| Crystal | Space group | System | Functional | E$_{vac}$ − E$_{CBM}$ [eV] | lab value |
|---|---|---|---|---|---|
| AlAs (aluminum arsenide) | - | (10$\bar{1}$0) thin film, thickness ~14 Å, P replacing the outermost As atoms | r2SCAN+rVV10 | 3.80 | - |
| A-type yttria | P$\bar{3}$m1 | (11$\bar{2}$0) facet, 7.3 Å thin film | r2SCAN+D3(BJ)-ATM | 1.27 | Y2O3 (Ia-3): electron affinity = 1.84 eV |
| InBi (indium bismuthide) | F$\bar{4}$3m | (110) facet, 11.8 Å thin film | optB88-vdW | 4.20 | - |
| MgSiN$_{2}$ (magnesium silicon nitride) | P3m1 | (11$\bar{2}$0) facet, 4.7 Å thin film | HSE06@PBE | 3.28 | - |
| anatase HfO2 | I41/amd | (110) surface, 5.6 Å film | BLYP | 2.36 | HfO2 (phase not stated): electron affinity = 2.5 eV |
| cubic palladium diselenide | - | (001) facet, 6.2 Å thin film | r2SCAN | 5.22 | PdSe2 (Pbca): electron affinity = 4.35 eV (nanostructure, 10.5 nm thick nanosheet) |
| rutile SnO2 | P42/mnm | (100) surface, 11.9 Å film | PW91 | 6.60 | SnO2 (P42/mnm): electron affinity = 4.45 eV |
| SnSSe | P3m1 | sheet, 2 layers | PBE+D3(BJ) | 5.16 | - |